compound & space group & case & theory & remark & result \\
\hline
(10$\bar{1}$4)-oriented rhombohedral TaNbC$_{2}$ surface & #166 & - & the study of adsorption in HSE06 (starting from r²SCAN's structures) & - & hydrogen adsorption energy calculated with the HSE06 hybrid functional 0.09 eV \\
(10$\bar{1}$0)-oriented 2H-BaMnO$_{3}$ surface & #194 & - & the study of adsorption in HSE06 (starting from r²SCAN's structures) & - & hydrogen adsorption energy calculated with the HSE06 hybrid functional -0.49 eV \\
(11$\bar{1}$)-oriented monoclinic Rb$_{2}$VSe$_{3}$ surface & #12 & slab: large & the study of adsorption in HSE06 (starting from r²SCAN's structures) & - & hydrogen adsorption energy calculated with the HSE06 hybrid functional -0.03 eV \\
(011)-oriented orthorhombic RuP surface & #62 & - & the study of adsorption in HSE06 (starting from r²SCAN's structures) & - & hydrogen adsorption energy calculated with the HSE06 hybrid functional -0.48 eV \\
AuHf30SbC15Br29 & Cm & (001) surface & the study of adsorption in HSE06 (starting from r²SCAN's structures) & - & hydrogen adsorption energy calculated with the HSE06 hybrid functional -0.59 eV; adsorption energy E$_{ads}$ of OH calculated with the HSE06 hybrid functional 0.13 eV; atomic hydrogen adsorption energy minus OH adsorption energy with the HSE06 hybrid functional -0.71 eV \\
(01$\bar{1}$2)-oriented trigonal MgCd$_{2}$O$_{3}$ surface & #164 & slab: large & the study of adsorption in HSE06 (starting from r²SCAN's structures) & at this coverage & hydrogen adsorption energy calculated with the HSE06 hybrid functional -0.17 eV \\
Ti5Al11 & C2/m & (001) surface & the study of adsorption in HSE06 (starting from r²SCAN's structures) & - & hydrogen adsorption energy calculated with the HSE06 hybrid functional -0.52 eV; nitrogen adsorption energy calculated with the HSE06 hybrid functional -1.37 eV; E$_{ads}$(H) − E$_{ads}$(N) (HSE06) 0.85 eV \\
(0001)-oriented trigonal CoNi$_{2}$Si$_{6}$ surface & #164 & - & the study of adsorption in HSE06 (starting from r²SCAN's structures) & - & hydrogen adsorption energy calculated with the HSE06 hybrid functional 0.11 eV; sulfur adsorption energy calculated with the HSE06 hybrid functional -0.57 eV; E$_{ads}$(H) − E$_{ads}$(S) (HSE06) 0.67 eV \\
(001)-oriented triclinic PdCu$_{47}$Ge$_{6}$ surface & #1 & - & the study of adsorption in HSE06 (starting from r²SCAN's structures) & on one of two sides that nearly tie & hydrogen adsorption energy calculated with the HSE06 hybrid functional 0.35 eV; atomic hydrogen adsorption energy minus CO adsorption energy with the HSE06 hybrid functional 0.86 eV \\
La4PdO7 & C2/m & (20-1) surface & the study of adsorption in HSE06 (starting from r²SCAN's structures) & - & hydrogen adsorption energy calculated with the HSE06 hybrid functional -0.42 eV \\
NiCu8P3 & P63 & (0001) surface & the study of adsorption in HSE06 (starting from r²SCAN's structures) & - & hydrogen adsorption energy calculated with the HSE06 hybrid functional 0.00 eV \\
(100)-oriented triclinic Ga$_{2}$Al$_{5}$IrO$_{12}$ surface & #2 & - & the study of adsorption in HSE06 (starting from r²SCAN's structures) & - & hydrogen adsorption energy calculated with the HSE06 hybrid functional 1.96 eV \\
(110)-oriented tetragonal NiB surface & #141 & - & the study of adsorption in HSE06 (starting from r²SCAN's structures) & - & hydrogen adsorption energy calculated with the HSE06 hybrid functional -0.41 eV; adsorption energy E$_{ads}$ of CO calculated with the HSE06 hybrid functional -1.15 eV; atomic hydrogen adsorption energy minus CO adsorption energy with the HSE06 hybrid functional 0.74 eV \\
Ta8W7Au6 & Fmmm & (001) surface & the study of adsorption in HSE06 (starting from r²SCAN's structures) & - & hydrogen adsorption energy calculated with the HSE06 hybrid functional -0.12 eV \\
(100)-oriented B1 NbC surface & - & - & the study of adsorption in HSE06 (starting from r²SCAN's structures) & - & hydrogen adsorption energy calculated with the HSE06 hybrid functional 0.32 eV \\
MgGa2SiP4 & I-42m & (102) surface, slab: large & the study of adsorption in HSE06 (starting from r²SCAN's structures) & - & hydrogen adsorption energy calculated with the HSE06 hybrid functional -0.18 eV \\
irarsite (IrAsS) & #198 & (100) surface & the study of adsorption in HSE06 (starting from r²SCAN's structures) & - & hydrogen adsorption energy calculated with the HSE06 hybrid functional -0.59 eV \\
(001)-oriented tetragonal Ni$_{2}$Sn surface & #139 & - & the study of adsorption in HSE06 (starting from r²SCAN's structures) & - & hydrogen adsorption energy calculated with the HSE06 hybrid functional 0.00 eV; adsorption energy E$_{ads}$ of CO calculated with the HSE06 hybrid functional -1.37 eV; atomic hydrogen adsorption energy minus CO adsorption energy with the HSE06 hybrid functional 1.38 eV \\
ZnIn2GeP4 & I-42m & (102) surface, slab: large & the study of adsorption in HSE06 (starting from r²SCAN+rVV10's structures) & - & hydrogen adsorption energy calculated with the HSE06 hybrid functional -0.35 eV \\
(010)-oriented triclinic Pd$_{4}$Sb surface & #2 & - & the study of adsorption in HSE06 (starting from r²SCAN's structures) & - & hydrogen adsorption energy calculated with the HSE06 hybrid functional -0.56 eV; sulfur adsorption energy calculated with the HSE06 hybrid functional -0.97 eV; E$_{ads}$(H) − E$_{ads}$(S) (HSE06) 0.41 eV \\
(001)-oriented orthorhombic Ta$_{2}$Ru$_{8}$Al$_{7}$Si surface & #38 & - & the study of adsorption in HSE06 (starting from r²SCAN's structures) & - & hydrogen adsorption energy calculated with the HSE06 hybrid functional -0.95 eV; adsorption energy E$_{ads}$ of CO calculated with the HSE06 hybrid functional -1.14 eV; atomic hydrogen adsorption energy minus CO adsorption energy with the HSE06 hybrid functional 0.19 eV \\
rock-salt ZrC & Fm-3m & (100) surface & the study of adsorption in HSE06 (starting from r²SCAN's structures) & - & hydrogen adsorption energy calculated with the HSE06 hybrid functional -0.75 eV; nitrogen adsorption energy calculated with the HSE06 hybrid functional -0.17 eV; E$_{ads}$(H) − E$_{ads}$(N) (HSE06) -0.58 eV \\
(01$\bar{1}$2)-oriented trigonal Th$_{3}$CN$_{2}$ surface & #164 & - & the study of adsorption in HSE06 (starting from r²SCAN's structures) & - & hydrogen adsorption energy calculated with the HSE06 hybrid functional -0.60 eV; nitrogen adsorption energy calculated with the HSE06 hybrid functional -1.61 eV; E$_{ads}$(H) − E$_{ads}$(N) (HSE06) 1.01 eV \\
(010)-oriented orthorhombic YAu$_{3}$Zn$_{2}$ surface & #65 & - & the study of adsorption in HSE06 (starting from r²SCAN's structures) & - & hydrogen adsorption energy calculated with the HSE06 hybrid functional 0.00 eV; adsorption energy E$_{ads}$ of CO calculated with the HSE06 hybrid functional -0.23 eV; atomic hydrogen adsorption energy minus CO adsorption energy with the HSE06 hybrid functional 0.23 eV \\